C₅Ge₃Si₈ (No. 8), substitutional P on the Ge site (P_Ge) (site 1 of 3), 1 in 6 by BEEF-vdW -> mean density of states in a window of roughly ±0.4 eV centred on E_F 0.131 states/eV per atom
Sc6PdSi2 (P31m), neutral Sc vacancy (11-fold site), 27-atom cell by DFT-PBEsol -> mean density of states in a window of roughly ±0.4 eV centred on E_F 1.140 states/eV per atom
AlCd₃Pd₁₂ (No. 229) by DFT-r2SCAN -> mean density of states in a window of roughly ±0.4 eV centred on E_F 0.822 states/eV per atom, excess enthalpy over a mechanical mixture of Pm3̄m Pd₃Cd and Pm3̄m Pd₃Al 7.343 meV per atom
Mg4AuSn (R-3m), neutral Au interstitial, 24-atom cell by DFT-r2SCAN -> mean density of states in a window of roughly ±0.4 eV centred on E_F 0.339 states/eV per atom